BaSrCa$_2$Sb$_2$O [I4mm, #107] | r²SCAN+rVV10 | cell volume per atom 28.8 A^3/atom
Ti$_5$TaRu$_6$ [Immm, #71] | GGA-PBEsol | cell volume per atom 14.4 A^3/atom
Sc$_2$Co$_3$RhSn$_2$ [Fmmm, #69] | GGA-PBEsol | cell volume per atom 15.0 A^3/atom
Al$_4$SbP$_3$ [P-43m, #215] | PET-MAD-S 1.6 (machine-learned potential) | cell volume per atom 22.6 A^3/atom
LiAgCu$_{16}$ [C2/m, #12] | PET-MAD-S 1.6 (machine-learned potential) | cell volume per atom 11.9 A^3/atom
Ti6C2N [P42/mnm] | HSE | cell volume per atom 12.6 A^3/atom
Ba$_2$HfS$_2$Se$_2$ [I4/mmm, #139] | r²SCAN | cell volume per atom 28.9 A^3/atom
Hg2Zn2S2TeSe [Cm] | vdW-DF-C09 | cell volume per atom 25.7 A^3/atom